With PBE0, we obtain for La on Hf's site next to Lu on Hf's site in monoclinic HfO2 in P21/c (remark: the host may rearrange around La_Hf–Lu_Hf(+2); the host may rearrange around La_Hf(+1)) a complex binding energy ((La_Hf-Lu_Hf)^•• formed from La_Hf^• + Lu_Hf^•, isolated defects minus complex) of 1.18 eV.